1. a bilayer of WSiGeN4 (N-Si-N-W-N-Ge-N from the bottom) on WSiGeN4 (N-Ge-N-W-N-Si-N from the bottom) midway between AbBcBbA BaAcAaB and AbBcBbA CbBaBbC stacking, sites lettered from the bottom, anions in capitals: optB86b-vdW (remark: not checked against measurements) relative stacking energy, referenced to AbBcBbA BaAcAaB 40.15 meV per unit cell, perpendicular distance between facing atomic planes of neighbouring layers 3.086 Å
2. 4H-SiC [P63mc], P on Si's site next to vanadium (V, which isn't a vacancy) on Si's site, in its lowest form at each charge: HSE (remark: not checked against measurements) P_min (q = 0), lowest principal value of the elastic dipole tensor P_ij (P > 0 for expansion) 1.6 eV, intermediate eigenvalue of the elastic dipole tensor in charge state 0 (positive for lattice expansion) 4.9 eV, elastic dipole tensor, max. principal value (q = 0, > 0 for expansion) 7.7 eV